Computed values

At the vdW-DF-C09 level, a (110) slab of Zr$_4$ZnIn (space group No. 12) (14.5 Å thick) (remark: doubtful: it includes the strain energy of another functional's geometry) shows a surface energy γ of 1.91 J m-2.
At the r2SCAN+rVV10 level, the Zn$_{Al}$ defect in NiCu$_2$Al (space group No. 123) (25% Zn-doped) shows a near-Fermi-level density of states (DOS, window half-width ≈ 0.4 eV) of 0.358 states/eV per atom.
According to HSE06+D3(BJ), Hf$_3$TiS$_4$Se$_4$ (space group No. 164) has a computed maximum gap around the Fermi energy of 0.524 eV and a computed occupied-unoccupied gap of 0.524 eV.
At the r2SCAN level, ScNbO$_4$ (space group No. 65) shows a conduction-band effective mass of 0.87 m₀.
According to HISS, BaBi2F12 (space group P-1) has a conduction-band effective mass of 0.97 m₀.
At the r2SCAN level, Mn$_5$BeTe$_6$ (space group No. 8) (remark: not the ground state; doubtful) shows a conduction-band effective mass of 2.14 m₀.
At the WC level, ZrCoGa (space group No. 189) shows a near-Fermi-level density of states (DOS, window half-width ≈ 0.4 eV) of 0.704 states/eV per atom.
At the LDA level, the Ge$_{In}$ defect in In$_2$HfSiO$_7$ (space group No. 8) (site fraction 1/6) shows a computed maximum gap around the Fermi energy of 2.616 eV and a computed occupied-unoccupied gap of 0.000 eV.